Computed values

PBEsol run on FeTeO3F in P2_1/c, neutral missing oxygen atom (site 3 of 3), pure-element reservoirs, 48-atom supercell (remark: not the ground state) finished: formation energy = 2.83 eV
SCAN run on ordered In0.5Al0.5As0.5Sb0.5 in R3m, neutral interstitial arsenic, pure-element reservoirs, 28-atom supercell (remark: doubtful: it includes the strain energy of another functional's geometry) finished: formation energy = 2.55 eV
r2SCAN+SOC run on BeCdHgTe3 in Cm, neutral hydrogen interstitial defect, pure-element reservoirs, 36-atom supercell (remark: doubtful: it includes the strain energy of another functional's geometry) finished: formation energy = 1.76 eV
r²SCAN run on CrSnO2 in R-3m, neutral missing oxygen atom, pure-element reservoirs, 28-atom supercell finished: formation energy = 4.72 eV